Calculated properties

formula & system & theory & remark & result \\
\hline
zircon-type HfO$_4$Si & Al at an interstitial site & r²SCAN & - & Al–O nearest-neighbour bond length for charge +3 1.82 Å; Al–O nearest-neighbour bond length for charge +1 1.69 Å \\
amorphous indium gallium zinc oxide with an atomic ratio of In:Ga:Zn = 4:1:1 & O atom (bonded to 3 In; 3.74 Å from the defect) at interstitial H (charge -1; as a hydroxyl; nearest metals In at 2.3 Å, Zn at 2.4 Å, In at 2.5 Å, Zn at 2.5 Å and In at 2.7 Å) & r²SCAN & not checked against measurements; a learned potential made the glass; it may ionize in a larger cell; metals trap two of the electrons, and in HSE06 such forms are almost never as stable as charge +1; without the cell's charged background, about 0.2 eV higher per unit of positive charge; with the core hole its sign may differ & initial-state O 1s core-level binding energy shift relative to the O average in the defect-free film -0.75 eV; O 1s BE shift (initial state only, same atom, defective minus pristine) 0.04 eV \\
slab of Pca2_1 Hf$_{0.5}$Zr$_{0.5}$O$_2$(001) in contact on both sides with the (001) surface of short-circuited molybdenum electrodes & 8 cation planes thick, ordered alloy, bcc Mo strained to fit the film, abrupt single-domain model, polarization counted from cubic fluorite, planes counted from the interface that the polarization points away from & r2SCAN+rVV10 & not checked against measurements; the electrode is strained by up to 5.6% & layer-projected DOS at the Fermi energy, cation layer 7 0.011 per eV per cation; layer-projected DOS at the Fermi energy, cation layer 8 0.20 per eV per cation \\
hydroxylated ($\bar{1}$11) surface of monoclinic HfO$_2$ with 2.3 terminal and 2.3 bridging OH groups per nm² & surface Hf atom (bonded to 6 O, and to O of the adsorbate; 1.6 Å below the adsorbate-free surface's top heavy atom; one of 2 alike) beside intact adsorbed SiPh(OMe)3, adsorbate coverage of 0.76 per nm² & HSE06 ΔSCF on r2SCAN+rVV10 geometries & its lab check passed, but had no case like this; its calibration, in a metal, may not carry over; less sure for a transition metal in a compound & binding energy E$_b$ of the hafnium 4f7/2 level with respect to the vacuum level of the surface without adsorbates (calibrated to one measured line) 21.48 eV \\
neutral Ca atom interacting with a neutral Au atom in vacuum & lowest electronic state found, classical scattering, repulsive part of the potential, vs. center-of-mass energy & scalar-relativistic CCSD(T) & not checked against measurements & MTCS at 100 eV 4.45 Å² \\
the gas-phase abstraction Cu(dmap)2 + H → Cu(CH3N(CH2)CH2CH(CH3)O)(dmap) + H2 & dmap: 1-dimethylamino-2-propoxide & ωB97X-D3(BJ) & - & length of the reacting C–H bond in the first reactant 1.10 Å; C-H Mayer BO (reacting bond, reactant 1) 0.96; Hirshfeld atomic charge on copper in reactant 1 0.57 e; Hirshfeld partial charge on C at the reaction center of the first reactant -0.07 e \\
transition state of the gas-phase oxidative addition Rh(acac) + H2 → RhH2(acac) & triplet path, step 2 of 2; acac: acetylacetonate & ωB97X-D3(BJ) & - & magnitude of the imaginary wavenumber 100 1/cm; q$_{Hirshfeld}$ (first reactant fragment) 0.15 e; excess of spin-up over spin-down electrons on the first reactant's atoms 1.92 \\
the gas-phase dissociation Cu(NMe2)2⁻ → Cu(NMe2)⁻ + NMe2 & - & ωB97M-V//ωB97X-D3(BJ) & not checked against measurements; the double hybrid and the other functionals disagree & E$_{diss}$ at 0 K 3.29 eV \\
substrate-free HfO$_2$ film 6 cation layers thick, cut parallel to the ($\bar{1}$11) plane of the monoclinic P21/c crystal & unpassivated, 44 Å² cell containing 2 Gd_Hf and 1 oxygen vacancy, dopants in the first cation layer at the surface & r2SCAN+rVV10 & not checked against measurements & mean CN_eff(Gd) 5.45; mean distance from Gd to its bonded neighbours 2.271 Å; average atoms-in-molecules (AIM) charge on gadolinium 2.11 e; smallest gadolinium–gadolinium spacing 3.51 Å; nearest oxygen vacancy–gadolinium distance 2.09 Å; average change in bond vectors far from the dopants 0.01 Å \\
neutral Ru atom interacting with a neutral Os atom in vacuum & lowest electronic state found, relative to the separated-atom limit & scalar-relativistic MP2 & not checked against measurements; lacks spin-orbit coupling, which matters here & interatomic potential at 1.1 Å 139.4 eV; interatomic potential at 1.2 Å 82.13 eV; interatomic potential at 1.3 Å 46.65 eV; interatomic potential at 1.4 Å 24.77 eV \\
4H-CSi & B–vacancy complex (B$_\text{Si}$–v$_\text{C}$), 4H polytype, charge 0, spin 1/2, on the hexagonal site of C and the quasi-cubic site of Si, about Cs symmetry, nucleus: Si with 4 C at 1.88 Å, 3.04 Å from the atom with the most spin & PBEsol on HSE06 geometries & - & Voronoi spin population of the atom 0.019 electrons \\
polar o-ZrO$_2$ co-doped with cation-site Ga (3.12%) and anion-site F (1.56%) & zero stress, one Zr$_{31}$GaO$_{63}$F special quasirandom structure (SQS) & r2SCAN+rVV10 & not checked against measurements & VRH bulk modulus 203 GPa; G$_{VRH}$ 104 GPa \\